Calculations on Ga3Al5As3Sb5 (space group R3m) with PET-OMat-S (machine-learned potential) yield a lowest optical phonon at the zone centre (negative if imaginary) of 25.36 cm⁻¹.

With vdW-DF2, we obtain for potassium metatantalate (KTaO3) (space group Pm-3m) (+0.75% shear strain between [110] and [001]) an energy relative to the unstrained cell of 0.225 meV/atom and a shear stress of 0.718 GPa.